Within DFT (PBEsol), monoclinic Y3Au4Ga2 in No. 12 is found to have a calculated energy band gap of 0.0 eV.
tetragonal AgZnCdAlS4 in No. 82 was studied in HSE06 hybrid DFT, where its ΔHf equals -0.9 eV per atom.
A neutral germanium vacancy (4-fold site) in tetragonal Sr2Zn4AlGe3 in No. 115 (30-atom host supercell) was studied in r2SCAN meta-GGA, where its mean outward NN displacement Δr around the defect equals -0.031 angstrom and its largest displacement of a host atom equals 0.084 angstrom.
Within mBEEF, monoclinic OsHBr6 in No. 12 is found to have a largest single-site spin moment (m_max) of 1.875 Bohr magnetons.
Within r2SCAN meta-GGA, a neutral Ni vacancy (4-fold site) in Pt2Ni3B2 in C2/m (35-atom cell) is found to have a mean outward NN displacement Δr around the defect of 0.022 angstrom and a largest displacement of a host atom of 0.245 angstrom.
monoclinic NbW2Cu2Al4 in No. 12 was studied in r2SCAN meta-GGA, where its mean bond length at the W site for 14-fold coordination equals 2.815 angstrom and its mean bond length at the Nb site for 14-fold coordination equals 2.843 angstrom.
Within DFT-LDA, the (010) surface of monoclinic Pb4O2SBr2 in No. 12 (6.1 Å thick film) (remark: doubtful: it includes the strain energy of another functional's geometry) is found to have a surface energy σ of 0.6 J m⁻².
A hafnium dopant on a barium site (6-fold site) in trigonal Ba5Co5O14 in No. 164 (1 out of 5) was studied in HSE06 hybrid DFT, where its calculated widest band gap in the vicinity of the Fermi level equals 2.478 eV, its calculated electronic gap between occupied and empty levels equals 2.478 eV, its total magnetization of the cell equals 9 Bohr magnetons and its largest single-site spin moment (m_max) equals 2.949 Bohr magnetons.
Within r²SCAN+rVV10, the (010) surface of monoclinic In3Al2NP4 in No. 8 (5.9 Å thick film) is found to have a surface energy σ of 1.0 J m⁻².
Within HSE06 hybrid DFT, the (001) surface of YbNi4P2 in P42/mnm (7.1 Å film) is found to have a WF of 4.2 eV.
Ba2Sn2S5O in I4/mmm was studied in r2SCAN meta-GGA, where its calculated energy band gap equals 0.0 eV.
Within PBEsol+SOC, the (110) surface of PuRu in Pm-3m (7.0 Å film) (remark: doubtful) is found to have a WF of 3.3 eV.
The (110) surface of cubic YScZnIn in No. 216 (10.0 Å thick film) was studied in MS1 (remark: doubtful: it includes the strain energy of another functional's geometry), where its surface energy σ equals 1.1 J m⁻².
Within TM, the (100) surface of tetragonal BPSe4 in No. 82 (8.4 Å thick film) is found to have a surface energy σ of 0.6 J m⁻².
Within TASK, a bromine dopant on a sulfur site (next to 6 Pb) in rhombohedral Pb3Sn2S2Se3 in No. 160 (doped with 12.5% bromine) is found to have a calculated widest band gap in the vicinity of the Fermi level of 1.025 eV and a calculated electronic gap between occupied and empty levels of 0.000 eV.
Within HSE06 hybrid DFT, PdAu6In in Fmmm is found to have a density of states N(E) averaged over approximately EF ± 0.4 eV of 0.270 states/eV per atom.